| Formula | Space group | Functional | a-axis lattice constant [Å] | Length of lattice vector b [Å] | Lattice parameter c [Å] | Density [g/cc] | Average distance from each atom to its closest neighbor [Å] | Lattice angle β of the conventional cell [°] |
|---|---|---|---|---|---|---|---|---|
| SnHgSe2 | Cm | PBE+D3(BJ) | 11.74 | 4.118 | 4.634 | 7.533 | 2.664 | 110.1 |